Simulation summary

| formula | symmetry | method | remark | result |
|---|---|---|---|---|
| BiSbS3 | Cm, No. 8 | PBE+D3(BJ) | - | cell parameter a 14.30 Å; length of lattice vector b 3.843 Å; c-axis lattice parameter 8.810 Å |
| CoCuAl2 | P4/mmm, No. 123 | rev-vdW-DF2 | - | DOS near EF (about ±0.2 eV) 0.475 states/eV per atom; mean magnitude of the group velocity on the Fermi surface 4.475 10⁵ m/s; highest spin moment of any atom 0.000 μ_B |
| CoO8I2 | R-3, No. 148 | rev-vdW-DF2 | - | magnetic moment per atom 0.1 Bohr magnetons per atom |
| In4SbAsP2 | P-42m, No. 111 | LDA | doubtful | modulus of rigidity (Hill average) 23.00 GPa; Young's modulus (Voigt–Reuss–Hill average) 61.21 GPa; Poisson's ratio (Hill) 0.330; hardness (Vickers, empirical estimate) 3.474 GPa; polycrystalline P-wave velocity 4.107 km/s; polycrystalline transverse sound velocity 2.067 km/s |